DFT results

| Crystal | Space group | System | Functional | Substitution energy [eV] |
|---|---|---|---|---|
| AgAuGa2Se4 | I-4, #82 | silicon on the gallium site (site 1 of 2), 1 in 10 | r²SCAN+rVV10 | 1.77 |
| ordered Ta0.25Nb0.75C | Pm-3m, #221 | tungsten on the tantalum site, 1 in 4 | SevenNet-0 (machine-learned potential) | 1.88 |
| SrPtIn | P31m | Cd substituting for In, 1 in 9 | HSE06 | 0.31 |
| AlIn5Sb6 | P-4m2, #115 | bismuth on the antimony site (site 2 of 3), 1 in 24 | r2SCAN | 0.43 |